Computed values

| formula | space group | case | method | remark | result |
|---|---|---|---|---|---|
| Sc2HfCu | - | (110) film, about 9 Å thick (on the ordered crystal's own axes) | LDA | - | density of states within about 0.2 eV of the Fermi level 1.109 states/eV per atom |
| tetragonal TaPd | No. 129 | (100)-oriented surface, 8.2 Å film | rVV10 | - | density of states within about 0.2 eV of the Fermi level 1.090 states/eV per atom |
| trigonal CoPtNi2Si5 | No. 156 | (11-20)-oriented surface, 5.6 Å film | r2SCAN | - | density of states within about 0.2 eV of the Fermi level 0.385 states/eV per atom |
| cubic ScPt2In | No. 225 | (110)-oriented surface, 9.2 Å film | vdW-DF3-opt1 | - | density of states within about 0.2 eV of the Fermi level 0.424 states/eV per atom |
| rhombohedral VMoMnFeAl | No. 160 | (11-20)-oriented surface, 8.1 Å film | r2SCAN | - | density of states within about 0.2 eV of the Fermi level 0.792 states/eV per atom |
| monoclinic La2Rh2In3 | No. 12 | (100)-oriented surface, 9.4 Å film | HSE06 | - | density of states within about 0.2 eV of the Fermi level 0.579 states/eV per atom |
| orthorhombic Ru3Rh2CoAl6 | No. 71 | (001)-oriented surface, 12.5 Å film | HSE03 | - | density of states within about 0.2 eV of the Fermi level 0.287 states/eV per atom |
| CuZn2Al | - | (100) film, about 9 Å thick (on the ordered crystal's own axes) | LDA | doubtful | density of states within about 0.2 eV of the Fermi level 0.299 states/eV per atom |
| Sc2PtPd | Fm-3m | (110) surface, 6.9 Å film | MS-PBEl | - | density of states within about 0.2 eV of the Fermi level 0.728 states/eV per atom |
| Y4Ag3Zn | P4/mmm | (110) surface, 5.0 Å film | r2SCAN+D3(BJ) | doubtful | density of states within about 0.2 eV of the Fermi level 1.011 states/eV per atom |
| rhombohedral V3Cr4 | No. 160 | - | r2SCAN+rVV10 | - | density of states within about 0.2 eV of the Fermi level 0.695 states/eV per atom |
| K2NaZnF6 | Fm-3m | (110) surface, 8.8 Å film | HSE06 | - | density of states within about 0.2 eV of the Fermi level 0.560 states/eV per atom |
| MnFe2Pt | I4/mmm | (100) surface, 7.2 Å film | HSE12s | not the ground state | density of states within about 0.2 eV of the Fermi level 0.236 states/eV per atom; spin polarisation near the Fermi level 6.07 %; largest spin moment on one atom 4.442 μB |
| rhombohedral Co3Sn4 | No. 166 | (10-11)-oriented surface, 10.3 Å film | HSE06 | - | density of states within about 0.2 eV of the Fermi level 0.482 states/eV per atom |
| tetragonal Pd8Cu | No. 139 | - | HISS | - | density of states within about 0.2 eV of the Fermi level 0.873 states/eV per atom |
| orthorhombic Fe5Ga | No. 65 | (100)-oriented surface, 7.8 Å film | r2SCAN | - | density of states within about 0.2 eV of the Fermi level 0.603 states/eV per atom; spin polarisation near the Fermi level -43.54 %; largest spin moment on one atom 3.040 μB |